Task: estimate the r²SCAN+rVV10 result for P63/mmc Ti(0001) on I4/mmm Ba4As2O(101), fit 3 (remark: this method failed a lab check: work of separation).
Answer: separation work 1.47 J/m²

Q: What does r²SCAN+rVV10 give for the cubic TiN (100)/cubic ScN (100) interface (remark: this method failed a lab check: work of separation)?
A: The separation work is 1.06 J/m².

Q: What does r²SCAN+rVV10 give for the cubic InAs (100)/cubic TiPtGe (100) interface, lattice match 3?
A: The separation work is 2.90 J/m², the d_min (film–substrate) is 2.57 angstrom and the interfacial dipole shift is 1.44 eV.

Task: estimate the r²SCAN+rVV10 result for the cubic MgAu (110)/hexagonal Ti (0001) interface, lattice match 4.
Answer: separation work 3.01 J/m², d_min (film–substrate) 2.65 angstrom and ΔΦ (MgAu relative to Ti) -0.443 eV

Task: estimate the r²SCAN+rVV10 with HSE06 band edges result for RuAl (110) on LaScO3 (100) (orthorhombic perovskite structure).
Answer: n-type SBH 1.66 eV

Q: What does r²SCAN+rVV10 with HSE06 band edges give for a tetragonal Ba3SiO5 (112)/rhombohedral ZnTiO3 (10-14) stack?
A: The valence band discontinuity ΔEv (positive if higher in Ba3SiO5) is 3.41 eV and the conduction band discontinuity ΔEc (positive if higher in Ba3SiO5) is 3.58 eV.

Q: What does r²SCAN+rVV10 with HSE06 band edges give for an InSe (0001) (P-6m2)/cubic ZrO2 (111) stack?
A: The valence band discontinuity ΔEv (positive if higher in InSe) is 2.11 eV and the conduction band discontinuity ΔEc (positive if higher in InSe) is -1.78 eV.

Q: What does r²SCAN+rVV10 give for P-421m BaS3(100) on P21/c TaON(11-1)?
A: The separation work is 0.771 J/m², the d_min (film–substrate) is 2.51 angstrom and the interfacial dipole shift is -0.259 eV.

Task: estimate the r²SCAN+rVV10 result for the A15 Cr3Si (111)/trigonal ZrS2 (0001) interface.
Answer: d_min (film–substrate) 2.25 angstrom and interfacial dipole shift -1.25 eV

Task: estimate the r²SCAN+rVV10 result for the MAX-phase Ti2AlN (0001)/cubic AlAs (111)A interface (remark: this method failed a lab check: work of separation).
Answer: separation work 2.74 J/m²

Task: estimate the r²SCAN+rVV10 result for Fe (110) on CaMoO4 (001) (scheelite structure) (remark: this method failed a lab check: a work of adhesion's change between two substrates).
Answer: ideal work of separation (W_sep) 1.38 J/m², Wad (capped at 2γ_metal) 1.38 J/m² and angle of contact 121 °

Task: estimate the r²SCAN+rVV10 with HSE06 band edges result for I-4 ZnGa2Se4(100) on P63mc ZnO(11-20).
Answer: valence band discontinuity ΔEv (positive if higher in ZnGa2Se4) -0.550 eV and conduction band discontinuity ΔEc (positive if higher in ZnGa2Se4) -0.643 eV

Task: estimate the r²SCAN+rVV10 with HSE06 band edges result for a cubic GaSb (100)/cubic Si (100) stack.
Answer: valence band discontinuity ΔEv (positive if higher in GaSb) 0.425 eV and conduction band discontinuity ΔEc (positive if higher in GaSb) -0.0759 eV
In experiments on the interface of Si with GaSb, the valence band offset is 0.05 eV (in size, photoemission) and the conduction band offset is 0.49 eV (in size, (110) face, amorphous Si on GaSb(110), staggered gaps, photoemission).

Q: What does r²SCAN give for Pd2Ge on AlGaAs2(110)?
A: The areal energy density of the interface is 0.914 J/m².

Task: estimate the r²SCAN+rVV10 with HSE06 band edges result for an orthorhombic LaAsTe (001)/tetragonal PbClF (001) stack.
Answer: valence band discontinuity ΔEv (positive if higher in LaAsTe) 3.36 eV and conduction band discontinuity ΔEc (positive if higher in LaAsTe) -0.475 eV

Task: estimate the r²SCAN+rVV10 result for the hexagonal MoTe2 (0001)/tetragonal Ba2ZrO4 (001) interface.
Answer: separation work 0.400 J/m², d_min (film–substrate) 3.62 angstrom and interfacial dipole shift 0.702 eV

Q: What does r²SCAN give for aluminum containing dissolved cobalt at 400 kelvin?
A: The free energy of grain boundary segregation is -0.705 eV, the E_seg,min is -1.09 eV and the change in crystal volume due to one solute atom is -11.0 Å^3.

Q: What does r²SCAN+rVV10 give for Re (0001) on Sr-ended SrHfO3 (010) (orthorhombic perovskite structure) (remark: this method failed a lab check: a work of adhesion's change between two substrates)?
A: The ideal work of separation (W_sep) is 0.990 J/m², the Wad (capped at 2γ_metal) is 0.990 J/m² and the angle of contact is 134 °.

Q: What does r²SCAN+rVV10 give for the tetragonal Ba2PbO4 (112)/hexagonal InN (0001)A interface?
A: The separation work is 1.78 J/m² and the d_min (film–substrate) is 1.39 angstrom.

Q: What does r²SCAN give for Sr4OS3 (Pmn21) (partner: Ag(111), face: (0 1 0))?
A: The adhesion work on the Ag(111) surface (r2SCAN meta-GGA) is 0.52 J/m², the wetting ratio with the silver (111) surface calculated using the r²SCAN meta-GGA is 0.29 and the γ_int with Ag(111) (r2SCAN) is 0.82 J/m².

Task: estimate the r²SCAN+rVV10 result for the anti-ThCr2Si2-type Gd2BiO2 (001)/cubic SrTiO3 (100) interface.
Answer: d_min (film–substrate) 2.59 angstrom and interfacial dipole shift 0.150 eV

Q: What does r²SCAN+rVV10 with HSE06 band edges give for a phase III KNO3 (11-20)/trigonal CaMg2Sb2 (0001) stack?
A: The valence band discontinuity ΔEv (positive if higher in KNO3) is -4.88 eV and the conduction band discontinuity ΔEc (positive if higher in KNO3) is -1.00 eV.

Q: What does r²SCAN with HSE06 band edges give for HfSiO4 with a Cu metal gate (remark: a learned potential made the glass; doubtful)?
A: The p-type SBH is 4.29 eV.

Task: estimate the r²SCAN+rVV10 result for the fcc Cu (110)/orthorhombic Ta3S2 (010) interface.
Answer: separation work 1.13 J/m², d_min (film–substrate) 2.12 angstrom and ΔΦ (Cu relative to Ta3S2) -0.480 eV